| Compound | Functional | Remark | Result |
|---|---|---|---|
| a-In2O3 on top of single-layer WSe2 | dielectric-dependent PBE0 | a learned potential made the glass; this method failed its lab check | calculated insulator gap 2.353 eV |
| cubic InP (110)/monoclinic As2Te3 (201) interface | r2SCAN+rVV10 with HSE06 band edges | - | valence offset (film less substrate) -0.42 eV; conduction offset (film less substrate) 0.29 eV |
| GaP0.75As0.25/Ga0.125Al0.875P heterojunction, pseudomorphic on GaP(001) | HSE06+SOC | - | electron barrier from the first layer into the second -0.521 eV; hole barrier from the first layer into the second 0.737 eV; calculated first layer's gap 1.987 eV; calculated second layer's gap 2.203 eV |
| tetragonal KAlF4 (001)/orthorhombic Ca2Ge (001) interface | r2SCAN+rVV10 with HSE06 band edges | - | valence offset (film less substrate) -7.92 eV; conduction offset (film less substrate) 1.08 eV |
| monoclinic As2Te3 (100) contacted by cubic SrHg (100) | r2SCAN+rVV10 with HSE06 band edges | this method failed a lab check: a barrier's change between two metals on one substrate | electron barrier -0.02 eV; hole barrier 0.69 eV |
| cubic K2SnCl6 (110) contacted by rhombohedral NiS (02-21) | r2SCAN+rVV10 with HSE06 band edges | this method failed a lab check: a barrier's change between two metals on one substrate | electron barrier 0.35 eV; hole barrier 3.34 eV |
| cubic ZrO2 (111) covered by monoclinic TaSb2 (10-1) | r2SCAN+rVV10 | - | shortest distance across 2.20 Å; interface dipole 0.63 eV |
| TaNi2Ga on SiGe(110) | DFT-r2SCAN | - | interface energy 0.62 J/m² |
| Tc on amorphous ZrO2 | DFT-r2SCAN | a learned potential made the glass; this method failed a lab check: effective work function on HfO₂ | effective work function 4.252 eV |
| Cd2SeTe (110)–TaMoN interface | r2SCAN with HSE06 band edges | this method failed its lab check | electron barrier -0.02 eV; hole barrier 1.12 eV |
| tetragonal HgCdTe2 (100) [zincblende (110)] covered by rhombohedral Ca2AsI (10-14) | r2SCAN+rVV10 | - | work of separation 0.55 J/m²; shortest distance across 2.66 Å; interface dipole -0.77 eV |
| perovskite GdScO3 (001) covered by cubic NbC (100) | r2SCAN+rVV10 | this method failed a lab check: work of separation | work of separation 1.92 J/m² |
| a-HfO2 with a largely disordered Pb overlayer, with 7 O/nm² at the interface | DFT-r2SCAN | a learned potential made the glass; this method failed its lab check | effective work function 4.794 eV |
| Ge/Hg0.375Zn0.625S0.9375Te0.0625 heterojunction, pseudomorphic on AlAs(110) | HSE06+SOC | - | hole barrier from the first layer into the second 1.313 eV; calculated first layer's gap 0.670 eV; calculated second layer's gap 1.575 eV |
| amorphous Hf0.7Ga0.3O1.59N0.18 on GaN | r2SCAN with hybrid band edges | a learned potential made the glass; this method failed a lab check: barrier for electrons | electron barrier 1.581 eV |
| hexagonal K3P (0001) covered by tetragonal Ba2SnO4 (001) | r2SCAN+rVV10 | - | work of separation 0.38 J/m²; shortest distance across 2.54 Å; interface dipole -0.25 eV |